Task: estimate the LAK on r²SCAN geometries result for an O atom (bonded to 1 In, 1 Ga and 1 Zn at 1.91 to 2.06 Å) in InGaZnO4 in a low-density amorphous state at 5.53 g/cm³ (no defects, quench #1) (remark: such values missed their lab check; a learned potential made the glass).
Answer: ¹⁷O quadrupole coupling constant (C_Q) 3.04 MHz